Simulation summary

## Fr2LiF3 in C2/m, #12
r2SCAN meta-GGA results
Li–F nearest-neighbor distance: 1.87 Å
Fr–F nearest-neighbor distance: 2.98 Å

## BaAg2In9 in P6/mmm
r2SCAN meta-GGA results
Ag–In nearest-neighbor distance: 2.68 Å
Ba–In nearest-neighbor distance: 3.90 Å

## TlBi3O4Cl2 in Amm2, #38
r2SCAN+rVV10 results
Bi–O nearest-neighbor distance: 2.20 Å
Tl–O nearest-neighbor distance: 2.65 Å
Bi–Cl nearest-neighbor distance: 3.21 Å
Tl–Cl nearest-neighbor distance: 3.29 Å

## In2ClF in P2_1/m, #11
r2SCAN+rVV10 results
In–F nearest-neighbor distance: 2.37 Å
In–Cl nearest-neighbor distance: 2.78 Å

## Fe4Pd15Bi in P4/mmm, #123
r2SCAN meta-GGA results
Fe–Pd nearest-neighbor distance: 2.72 Å
first-neighbor distance r(Pd–Pd): 2.72 Å
Pd–Bi nearest-neighbor distance: 2.77 Å

## Ba2Au5Ga3 in Ibam, #72
r2SCAN meta-GGA results
Au–Ga nearest-neighbor distance: 2.60 Å
Ba–Au nearest-neighbor distance: 3.41 Å

## Ba2YNpS6 in P2_1/c, #14
r2SCAN+rVV10 results
Np–S nearest-neighbor distance: 2.59 Å
Y–S nearest-neighbor distance: 2.69 Å
Ba–S nearest-neighbor distance: 3.15 Å

## Mg2Cu7Al12 in P-6, #174
r2SCAN meta-GGA results
Cu–Al nearest-neighbor distance: 2.45 Å
Mg–Cu nearest-neighbor distance: 2.85 Å

## Pb5Zr3Ti2O15 in Cmm2, #35
r2SCAN meta-GGA results
Ti–O nearest-neighbor distance: 1.75 Å
Zr–O nearest-neighbor distance: 1.97 Å
Pb–O nearest-neighbor distance: 2.48 Å

## NbMn4Ga in F-43m, #216
r2SCAN meta-GGA results
first-neighbor distance r(Mn–Mn): 2.40 Å
Mn–Ga nearest-neighbor distance: 2.84 Å
Nb–Mn nearest-neighbor distance: 2.85 Å

## Pd7In in I4/mmm, #139
r2SCAN meta-GGA results
first-neighbor distance r(Pd–Pd): 2.78 Å
Pd–In nearest-neighbor distance: 2.79 Å

## Ta4GaAlC2 in P-6m2, #187
r2SCAN meta-GGA results
Ta–C nearest-neighbor distance: 2.18 Å
Ta–Ga nearest-neighbor distance: 2.80 Å
Ta–Al nearest-neighbor distance: 2.85 Å

## Li2CaLuF8 in I-4, #82
r2SCAN meta-GGA results
Li–F nearest-neighbor distance: 1.87 Å
Lu–F nearest-neighbor distance: 2.19 Å
Ca–F nearest-neighbor distance: 2.32 Å

## Sc3AuAl3Si2 in P-62m, #189
r2SCAN meta-GGA results
Al–Si nearest-neighbor distance: 2.56 Å
Au–Al nearest-neighbor distance: 2.62 Å
Sc–Au nearest-neighbor distance: 2.81 Å

## Y4CSe2S in P2/m, #10
r2SCAN meta-GGA results
Y–C nearest-neighbor distance: 2.52 Å
Y–S nearest-neighbor distance: 2.73 Å
Y–Se nearest-neighbor distance: 2.84 Å

## MgCo2Al9 in P6/mmm, #191
r2SCAN meta-GGA results
Co–Al nearest-neighbor distance: 2.28 Å
Mg–Al nearest-neighbor distance: 3.41 Å